## two GaSe-type AlSe layers stacked antiparallel in the AbbA BaaB sequence, sites lettered from the bottom, anions in capitals
r²SCAN+rVV10 results
vertical separation between the closest atomic planes of neighboring layers: 3.388 Å
ω_shear (rigid layers): 14.1 cm^-1
interlayer breathing mode frequency in the rigid-layer approximation: 29.4 cm^-1

## a bilayer of ZrSSe (Se-Zr-S from the bottom) on PtSe2 in AbC AbC stacking, sites lettered from the bottom, anions in capitals, strained to a common lattice
r²SCAN+rVV10 results
remark: not checked against measurements
vertical separation between the closest atomic planes of neighboring layers: 3.007 Å
change in electrostatic potential from the bottom vacuum to the top vacuum: 36.9 mV
ω_shear (rigid layers): 18.9 cm^-1
interlayer breathing mode frequency in the rigid-layer approximation: 29.3 cm^-1
bottom-to-top interlayer electron transfer Δn: -0.46 ×10¹² cm⁻²

## SnSSe (Se-Sn-S from the bottom) on HfSe2 bilayer in AbC AbC stacking, sites lettered from the bottom, anions in capitals, strained to a common lattice
r²SCAN+rVV10 results
remark: not checked against measurements
vertical separation between the closest atomic planes of neighboring layers: 3.149 Å
change in electrostatic potential from the bottom vacuum to the top vacuum: -308.1 mV
ω_shear (rigid layers): 14.9 cm^-1
interlayer breathing mode frequency in the rigid-layer approximation: 28.1 cm^-1
bottom-to-top interlayer electron transfer Δn: 0.78 ×10¹² cm⁻²

## antiparallel MgCl2/SnS2 heterobilayer with AbC AcB stacking (MgCl2 on top), sites lettered from the bottom, anions in capitals, strained to a common lattice
optB86b-vdW results
remark: not checked against measurements
vertical separation between the closest atomic planes of neighboring layers: 3.097 Å
change in electrostatic potential from the bottom vacuum to the top vacuum: 103.9 mV
ω_shear (rigid layers): 18.8 cm^-1
interlayer breathing mode frequency in the rigid-layer approximation: 38.2 cm^-1